Mg3Cd3Se5Te (space group #156)
functional: HSE
cell parameter a: 4.340 angstrom
c lattice constant: 21.10 angstrom
D_calc: 4.500 g/cc
mean NN distance: 2.623 angstrom
minimum first-shell coordination distance d_min of Se: 2.579 angstrom
longest Se bond length in the first coordination shell: 2.664 angstrom

Cu2HgPbS4 (space group #121), at 3 GPa
functional: r²SCAN
cell parameter a: 5.549 angstrom
c lattice constant: 11.06 angstrom
D_calc: 6.465 g/cc
mean NN distance: 2.338 angstrom
minimum first-shell coordination distance d_min of S: 2.266 angstrom
longest S bond length in the first coordination shell: 2.567 angstrom

Rb2TeCl4I2 (space group #87)
functional: r²SCAN
cell parameter a: 7.742 angstrom
c lattice constant: 10.97 angstrom
D_calc: 3.507 g/cc
mean NN distance: 2.841 angstrom

Al3NPAs (space group P3m1), +1% uniaxial strain along [1-100]
functional: r²SCAN
cell parameter a: 3.686 angstrom
c lattice constant: 18.16 angstrom
D_calc: 3.146 g/cc
mean NN distance: 2.150 angstrom
minimum first-shell coordination distance d_min of N: 1.886 angstrom
longest N bond length in the first coordination shell: 1.888 angstrom

RuPt (space group P4/mmm)
functional: r²SCAN
cell parameter a: 2.712 angstrom
c lattice constant: 3.903 angstrom
D_calc: 17.14 g/cc
mean NN distance: 2.712 angstrom
minimum first-shell coordination distance d_min of Pt: 2.712 angstrom
longest Pt bond length in the first coordination shell: 2.736 angstrom

NiCu2Al (space group #123)
functional: r²SCAN
cell parameter a: 3.537 angstrom
c lattice constant: 3.720 angstrom
D_calc: 7.592 g/cc
mean NN distance: 2.501 angstrom

AlPO4 (space group #63)
functional: r²SCAN
cell parameter a: 5.109 angstrom
unit-cell parameter b: 7.568 angstrom
c lattice constant: 5.994 angstrom
D_calc: 3.494 g/cc
mean NN distance: 1.578 angstrom
observed: AlPO4 (rhombohedral): density 2.56 g/cm³ (298 K)

LuCoPO (space group #129), -1.5% biaxial strain in the (001) plane
functional: r²SCAN
cell parameter a: 3.715 angstrom
c lattice constant: 7.855 angstrom
D_calc: 8.604 g/cc
mean NN distance: 2.175 angstrom
minimum first-shell coordination distance d_min of P: 2.181 angstrom
longest P bond length in the first coordination shell: 2.181 angstrom

MoPt3 (space group I4/mmm)
functional: GGA-PBEsol
cell parameter a: 3.864 angstrom
c lattice constant: 7.995 angstrom
D_calc: 18.95 g/cc
mean NN distance: 2.733 angstrom

Pb3CdSe2Te2 (space group #160)
functional: HSE
cell parameter a: 4.406 angstrom
c lattice constant: 43.07 angstrom
D_calc: 7.892 g/cc
mean NN distance: 3.061 angstrom

normal spinel Mg2TiO4 (space group Fd-3m)
functional: HSE
cell parameter a: 8.367 angstrom
D_calc: 3.639 g/cc
mean NN distance: 1.903 angstrom
d_min(Ti–any atom): 1.833 angstrom
observed: a = 8.44 Å (spinel, inverse spinel), density 3.52 g/cm³ (single crystal, synthetic octahedral crystals, specific gravity)

Cu3Ge (space group #221)
functional: r²SCAN
cell parameter a: 3.676 angstrom
D_calc: 8.801 g/cc
mean NN distance: 2.599 angstrom

GeSe2 (space group #43)
functional: r²SCAN
cell parameter a: 12.41 angstrom
unit-cell parameter b: 23.89 angstrom
c lattice constant: 7.411 angstrom
D_calc: 4.181 g/cc
mean NN distance: 2.367 angstrom
observed: GeSe2 (orthorhombic): density 4.345 g/cm³

MgCdSSe (space group R3m), -1.5% biaxial strain in the (0001) plane
functional: r²SCAN
cell parameter a: 4.102 angstrom
c lattice constant: 20.77 angstrom
D_calc: 4.078 g/cc
mean NN distance: 2.515 angstrom
minimum first-shell coordination distance d_min of S: 2.477 angstrom
longest S bond length in the first coordination shell: 2.540 angstrom

NbPtGa (space group #216)
functional: r²SCAN
cell parameter a: 6.026 angstrom
D_calc: 10.86 g/cc
mean NN distance: 2.609 angstrom

PbHfO3 (space group #160), at 15 GPa
functional: HSE
cell parameter a: 5.694 angstrom
c lattice constant: 6.986 angstrom
D_calc: 11.01 g/cc
mean NN distance: 2.073 angstrom
change in cell volume: -8.043 %